Computed values

Task: estimate the rev-vdW-DF2 result for the reaction CH3CH2OH* → CH2CH2OH* + H* on Ru(0001) precovered with 2.9 PF3 per nm² (1.02 nm² cell) (remark: not checked against measurements).
Answer: reaction energy for separately adsorbed reactants and products -0.18 eV

Task: estimate the r²SCAN ΔSCF on r²SCAN+rVV10 geometries result for a Cl atom (bonded to 3 W of the surface) of the adsorbed product of the step MoO2Cl2 → MoO2Cl* + Cl* on half-monolayer (2×1) phase of O in triply coordinated sites on W(110) (surface coverage 0.88 nm⁻²) (remark: its lab check passed, but had no case like this; the product may have lower forms).
Answer: BE(Cl 2p3/2) relative to the Fermi edge with single-line experimental calibration 199.17 eV